{"compound": "Au4RhY5 (110) surface", "space_group": "P4/mmm", "system": "7.5-Å-thick slab", "method": "r2SCAN meta-GGA", "avg. NN distance r_NN [Å]": 2.961, "film thickness t from the outermost nuclear positions [Å]": 5.096, "separation of the closest pair of atoms [Å]": 2.744}
{"compound": "Fe7Ni2", "system": "(0001) film, about 7 Å thick ({111} on the underlying cubic axes), with Ru for the outermost Fe", "method": "HSE06 hybrid DFT", "computed band gap E_g [eV]": 0.00}
{"compound": "As4Ga6PSb", "space_group": "Cm", "system": "v_As^× defect (site 4 of 4), 36-atom cell, μ_i = μ_i(pure element)", "method": "DFT (PBEsol)", "ΔE_f [eV]": 2.67}
{"compound": "PdS8Ti4", "space_group": "C2/m", "system": "Br_S defect (site 1 of 3), on 1 of 16 sublattice sites", "method": "r²SCAN+SOC", "remark": "doubtful: it includes the strain energy of another functional's geometry", "energy of substitution [eV]": 0.12}
{"compound": "AgScSe2 (001) surface", "space_group": "P212121", "system": "13.1-Å-thick slab", "method": "DFT (PBEsol)", "E_vac − E_CBM [eV]": 5.13}
{"compound": "Ca3V2O8", "space_group": "C2/m", "method": "DFT (PBEsol)", "m_e* [m_0]": 1.92}
{"compound": "bcc iron", "system": "Ta_Fe defect, dopant: Ta, 12.5%", "method": "DFT-LDA", "density of states within about 0.4 eV of the Fermi energy [states/eV per atom]": 0.692, "DOS spin polarization near E_F [%]": 0.62, "total spin moment per cell [μ_B]": 14.43, "maximum atom-resolved spin moment [μ_B]": 2.571}
{"compound": "Ga5Mn2Ti (100) surface", "space_group": "I4/mmm", "system": "3.8-Å-thick slab", "method": "vdW-DF-C09", "electron work function [eV]": 4.33}